Calculated properties

* ZnAl$_2$Se$_2$S$_2$ (#5): r²SCAN+rVV10 compression modulus 51 GPa
* Cu2MgO3 (Pmmn): r²SCAN compression modulus 112 GPa
* Y4Fe3Al16 (P4/mmm): r²SCAN compression modulus 88 GPa
* MoGa$_{31}$Sb$_8$As$_{24}$ (#8): r²SCAN+rVV10 compression modulus 67 GPa
* NbNiAs (Pnma): r²SCAN+rVV10 compression modulus 208 GPa
* LaFe$_{10}$Ga$_3$C (#42): r²SCAN compression modulus 132 GPa
* Mg$_5$ZnN$_4$ (#59): r²SCAN compression modulus 123 GPa
* Zr$_2$AlC MAX phase: r²SCAN compression modulus 132 GPa